DFT results

[r2SCAN] Sc3Pd12Sn in P4/mmm, neutral Pd vacancy (site 4 of 5), 32-atom cell: density of states N(E) averaged over approximately EF ± 0.4 eV = 0.503 states/eV per atom
[r2SCAN] TaRhCu4 in F-43m, iron on the rhodium site, 1 in 4: a-axis lattice constant = 6.708 Å, mean dopant-site bond length (CN = 16) = 2.807 Å, relative change in volume per atom = 0.041 %